r²SCAN+rVV10 predicts that the point defect Be_Al (site 2 of 2) in Ga₂Al₂As₃Sb (space group P3m1) (1 in 8) has a substitutional energy of 0.87 eV.

SCAN+rVV10 gives the Y-Ag-Al-Ga compound Y₆Ag₄AlGa (space group I4/mmm) (remark: doubtful: it includes the strain energy of another functional's geometry) an alloy formation enthalpy from the P4/mmm parent compounds Y₃Ag₂Al and Y₃Ag₂Ga of 4.127 meV per atom.

r²SCAN+SOC predicts that a (110)-oriented surface of Ca-Mg-Au compound CaMgAu₂ (space group P4/mmm) (7.2 Å film) (remark: doubtful) has an electronic density of states near the Fermi level (within about 0.2 eV) of 0.533 states/eV per atom.

HISS predicts that a (10-11)-oriented surface of Sn₃As₂S₆ (space group P-3) (8.8 Å film) has a theoretical minimum vertical band gap of 2.150 eV.

HSE06+D3 gives HfSSe (space group C2/c) a theoretical band gap of 1.49 eV.

HSE12s predicts that the Sr-Pt-Sn compound Sr₅Pt₂Sn (space group Fmmm) has an electronic density of states near the Fermi level (within about 0.4 eV) of 0.499 states/eV per atom.

r²SCAN gives a (100)-oriented surface of hafnium zirconium nitride (HfZr₅N₅) (space group C2/m) (14.5 Å film) a work function of 2.89 eV.

GGA-PBEsol gives indium gallium aluminum arsenide (In₃GaAl₄As₈) (space group Pm) (remark: doubtful) a mean clamped-ion dielectric constant of 11.85 and a static refractive index n(0) averaged over directions of 3.443.

HSE06 gives a (110)-oriented surface of Mg-La-Co compound Mg₃La₄Co₂ (space group P2/m) (9.9 Å film) a work function of 2.79 eV.

r²SCAN gives a neutral Ba vacancy (site 1 of 2) in Ba3Nb2TiO9 (space group P-3m1) (30-atom cell) an average outward displacement of the defect's nearest neighbors of 0.019 Å and a maximum change in position of a host atom of 0.207 Å.

r²SCAN+SOC predicts that a neutral Ag interstitial in Ba2PdAg3Sb4 (space group P-4m2) (30-atom cell, from the pure elements) (remark: doubtful: it includes the strain energy of another functional's geometry) has an E_f of 0.85 eV.

r²SCAN+rVV10 predicts that the point defect Nb_Pb in pyrite-type plumbic oxide (1 in 16) has a substitutional energy of -6.99 eV.

HSE06 predicts that hafnium nickel silicide (Hf₃Ni₂Si₄) (space group C2/m) has a ΔH_f of -0.83 eV atom⁻¹.

r²SCAN gives a freestanding sheet of HfPt₄S₄Se₆ (space group C2/m) (1 layer) an ionization potential of 5.94 eV.

r²SCAN+rVV10 predicts that N substituting for O in Fe3AuO (space group Cmcm) (1 in 6) (remark: doubtful: it includes the strain energy of another functional's geometry) has a substitutional energy of 2.08 eV.

HSE06+D3(BJ) predicts that zirconium niobium tin sulfide (ZrNbSn₂S₈) (space group Pm) has an electronic density of states near the Fermi level (within about 0.4 eV) of 0.185 states/eV per atom.

r²SCAN gives La₄PdPSe₂ (space group P2/m) a ρ_calc of 6.228 g/cm3, a mean nearest-neighbour distance of 3.010 Å, an a-axis length of 7.469 Å, a b-axis lattice constant of 4.272 Å, a unit cell dimension c of 7.501 Å and a lattice parameter β (conventional cell) of 108.6 deg.

GGA-PBEsol gives CdHg₄STe₄ (space group Imm2) an arithmetic mean of the Voigt and Reuss shear moduli of 14.54 GPa, an E_VRH of 39.30 GPa, a ν_H of 0.352, a longitudinal acoustic velocity (polycrystalline average) of 2.921 km/s, a v_t (polycrystal) of 1.396 km/s and a Θ_D (elastic) of 146.6 K.

GGA-PBEsol gives a (110)-oriented surface of Rh-Pd-Ga compound Rh₄PdGa₅ (space group P4/mmm) (8.4 Å film) a work function of 4.86 eV.

BEEF-vdW gives the point defect Hg_Al in manganese aluminum (space group P4/mmm) (1 in 16) an electronic density of states near the Fermi level (within about 0.4 eV) of 0.586 states/eV per atom, a spin polarization around the Fermi energy of -40.58 %, a net spin magnetic moment per cell of 37.28 μ_B and a largest on-site spin moment of 2.393 μ_B.

r²SCAN gives the point defect Na_Sr in strontium zinc fluoride (SrZnF₅) (space group C2/c) (1 in 4) an a-axis length of 9.213 Å, a b-axis lattice constant of 6.443 Å, a unit cell dimension c of 7.989 Å, a doped-site bond distance d_avg, averaged over the 7 nearest neighbours of 2.377 Å and a relative variation of the volume per atom of -2.946 %.

HSE06+D3 predicts that a freestanding sheet of ZnSbI (space group Cmcm) (1 layer) has a conduction band minimum below the vacuum level of 3.84 eV.

optB88-vdW predicts that the point defect Ag_Ni in barium nickel trioxide (space group P6₃mc) (1 in 6) has a net spin magnetic moment per cell of 1 μ_B and a largest on-site spin moment of 0.285 μ_B.

GGA-PBEsol gives Ti substituting for Nb (next to 8 Nb) in Nb3Rh (space group P4/mmm) (1 in 24) an electronic density of states near the Fermi level (within about 0.4 eV) of 0.918 states/eV per atom.